transition-state theory on ωB97M-V//r2SCAN+rVV10 predicts that the reaction OH* + MeSO3H → O3SMe* + H2O (MeSO3H = methanesulfonic acid) on methylated amorphous SiO₂ as a model for SiOCH, with 2.8 Si–CH₃ nm⁻² and 1.4 OH nm⁻² (supercell area 1.45 nm², p_gas = 10 Pa) (remark: r2SCAN+rVV10 missed its lab check on sticking probabilities; a higher saddle may lie on the way; a lower path may exist; one patch of a glass that a learned potential made; the saddle covers only part of the step; the slab may have a lower form) has a log10 of the net rate per site in s⁻¹, ignoring competing reactions (150 °C) of -1.3, a log10 of the net rate per site in s⁻¹, ignoring competing reactions (250 °C) of -1.3, a log10 of the net rate per site in s⁻¹, ignoring competing reactions (350 °C) of -1.3 and a log10 of the net rate per site in s⁻¹, ignoring competing reactions (450 °C) of -1.3.